monoclinic Sc₃TeS (P2₁/m), (10-1) facet
functional: r2SCAN
work function: 3.27 eV

hexagonal TaScN₂ (P6₃/mmc)
functional: r2SCAN
volume: 10.7 Å³/atom